Calculated properties

DFT-PBEsol predicts that orthorhombic Zr$_{2}$TiSiO$_{8}$ (Cmmm) (-1% [100] uniaxial strain) has an orientationally averaged effective hole mass (harmonic average) of 1.912 m_0. DFT-PBE predicts that hexagonal Hf$_{5}$Ni$_{9}$Si$_{4}$P$_{3}$ (P$\bar{6}$) has a largest single-site spin moment (m$_{max}$) of 0.000 Bohr magnetons.